{"formula": "Ti_Ga near the a-Al2O3/a-InGaZnO4 interface", "case": "d_int = 2.2 Å (in a-InGaZnO4, from interface #1)", "xc": "r²SCAN", "remark": "one site in one model; shallow levels aren't counted", "lowest-formation-energy charge state across the whole amorphous InGaZnO4 band gap [e]": 1}
{"formula": "oxygen vacancy near the a-SiO2/a-InGaZnO4 interface", "case": "site in the amorphous InGaZnO4 film, 4.3 Å off interface 2, CN = 4 (Zn)", "xc": "r²SCAN", "remark": "one site in one model; shallow levels aren't counted; a nearby site is lower; a lower state of another sort isn't counted; a lower structure may be missing", "lowest-formation-energy charge state across the whole amorphous InGaZnO4 band gap [e]": 2}
{"formula": "defect complex of Si_Ga and H near the interface of amorphous HfO2 on amorphous InGaZnO4", "case": "d_int = 2.8 Å (in a-InGaZnO4, from interface #1)", "xc": "HSE", "remark": "one site in one model; shallow levels aren't counted; includes a wider rearrangement of the stack", "lowest-formation-energy charge state across the whole amorphous InGaZnO4 band gap [e]": 2}